crystal, case, theory, remark, nearest-neighbor Au-Al distance (charge state +1) [Å], nearest-neighbor Au-Al distance (charge state 0) [Å], nearest-neighbor Au-Al distance (charge state -1) [Å]
aluminum arsenide, Au_{i}, r2SCAN meta-GGA, this charge state isn't settled, 2.50, 2.47, 2.47